First-principles data

[r2SCAN+D3(BJ)-ATM] monoclinic In8S3Se3Te2 (Cm, No. 8): formation energy = -0.62 eV per atom
[r²SCAN] trigonal Ba2CdO2S2Zn (P3m1, No. 156): formation energy = -1.95 eV per atom
[PBEsol+D3] Cd5SeTe4 (Imm2) (remark: doubtful: it includes the strain energy of another functional's geometry): formation energy = -0.29 eV per atom
[vdW-DF3-opt1] trigonal C2In2TaTi3 (P3m1, No. 156) (remark: doubtful: it includes the strain energy of another functional's geometry): formation energy = -0.71 eV per atom
[HSE06] monoclinic As4Fe2Hf7Ni2Zr (Cm, No. 8) (remark: doubtful: it includes the strain energy of another functional's geometry): formation energy = -0.65 eV per atom
[r²SCAN] tetragonal BaCuGa2Pd (P4/nmm, No. 129): formation energy = -0.48 eV per atom
[revTPSS] tetragonal AgGaO2 (I-42d, No. 122) (remark: doubtful: it includes the strain energy of another functional's geometry): formation energy = -1.10 eV per atom
[r²SCAN] trigonal I6MnSbTl (P312, No. 149): formation energy = -0.76 eV per atom
[PBEsol] tetragonal In5PdZr (P4/mmm, No. 123): formation energy = -0.30 eV per atom
[r²SCAN] monoclinic Ca3Sr4Zn2 (C2/m, No. 12): formation energy = -0.06 eV per atom
[r²SCAN] monoclinic GeOs2Si (P2_1, No. 4): formation energy = -0.13 eV per atom
[LDA] orthorhombic CdTe3Zn2 (Imm2, No. 44) (remark: doubtful: it includes the strain energy of another functional's geometry): formation energy = -0.36 eV per atom
[HSE06] LiInSe2 (R-3m) (remark: doubtful: it includes the strain energy of another functional's geometry): formation energy = -0.92 eV per atom
[r²SCAN] monoclinic Ge3Si5Sn2 (Cm, No. 8): formation energy = 0.07 eV per atom
[OFR2] monoclinic Al3AsInSb3 (Cm, No. 8): formation energy = -0.26 eV per atom
[PBEsol+D3(BJ)] tetragonal La2MgO6Si (I4/m, No. 87) (remark: doubtful: it includes the strain energy of another functional's geometry): formation energy = -3.41 eV per atom
[HSE06] minium (O4Pb3) (remark: doubtful: it includes the strain energy of another functional's geometry): formation energy = -1.02 eV per atom; vs measured: formation enthalpy = -171.7 kcal/mol (red lead, 298 K)
[PBEsol] trigonal Cu2InLaO4 (P-3m1, No. 164): formation energy = -1.65 eV per atom
[HSE06+D3(BJ)] monoclinic SSe7Sn2Ti2 (Cm, No. 8) (remark: doubtful: it includes the strain energy of another functional's geometry): formation energy = -0.81 eV per atom
[LDA] trigonal GaGeSbSe (P3m1, No. 156), sheet, 1 layer: formation energy = -0.16 eV per atom
[PBEsol] tetragonal AgMn4Pd5 (P4/mmm, No. 123) (remark: not the ground state): formation energy = -0.09 eV per atom
[r2SCAN+rVV10] tetragonal AuBa2 (I4/mcm, No. 140): formation energy = -0.50 eV per atom
[HSE06] hexagonal O3Ru (P6_322, No. 182) (remark: doubtful: it includes the strain energy of another functional's geometry): formation energy = -0.43 eV per atom
[PBEsol] monoclinic Ge4S3Sn3Te4 (Cm, No. 8): formation energy = -0.23 eV per atom